Simulation summary

Compound  Symmetry  Case  Theory  Remark  Result
In2Al3P3As2  Cm  (010) surface, 4.0 Å film  DFT-HSE06  -  calculated energy gap 2.65 eV
GeSb4STe6  P-3m1  substitutional Bi on the Sb site (next to 6 Te), 1 in every 12 substituted  r2SCAN+rVV10+SOC  doubtful: it includes the strain energy of another functional's geometry  substitutional energy -0.13 eV